{"formula": "monoclinic zinc diarsenide", "case": "(110) surface plane, outermost layer 2 Zn, subsurface As", "xc": "r2SCAN", "average surface stress (f_xx + f_yy)/2 (positive in tension) [N/m]": 0.0}